HSE06 on r2SCAN+rVV10 geometries predicts that substitutional La_Hf defect at the (010) 180° domain wall of Pca2_1 Hf0.5Zr0.5O2 (tetragonal pattern preserved, polar layers aligned, layered cation order alternating along c, ε = -1% biaxial ⊥ polar axis, q = -1, site (0, 0, 0) in the non-polar parent cell, 53 Å² of wall per defect, O kept within its cation tetrahedron during wall motion) (remark: not checked against measurements; the wall slides freely from some places; uncorrected for its images' field, which can attract the wall) has an overall energy barrier for the domain wall to pass the defect, easier direction of 0.408 eV and an overall activation energy for the domain wall to cross the defect, harder direction of 0.566 eV. r2SCAN on r2SCAN+rVV10 geometries gives an aluminum vacancy located in the (21-30) 180° domain wall of wurtzite-structure AlN (array of kinks spaced 2.5 cells apart on an IDB*, wall moves as the kinks move, defect of charge -3, wall area 123 Å²/defect) (remark: not checked against measurements; uncorrected for its images' field, which can attract the wall) an overall energy barrier for the domain wall to pass the defect, easier direction of 2.223 eV and an overall activation energy for the domain wall to cross the defect, harder direction of 2.255 eV. HSE06 on r2SCAN+rVV10 geometries gives Si in place of Hf at the 180° domain wall on (010) in polar orthorhombic (Pca21) HfO2 (with the tetragonal pattern kept and the polar layers in register, at -2% biaxial strain across the polar axis, charge 0, defect at (0, 0, 0) of the non-polar parent's cell, one defect per 52 Å² of wall, wall moving with oxygen staying in its cation tetrahedron) (remark: not checked against measurements; the wall slides freely from some places; a well on the path isn't counted) an overall energy barrier for the domain wall to pass the defect, easier direction of 0.878 eV and an overall activation energy for the domain wall to cross the defect, harder direction of 0.879 eV.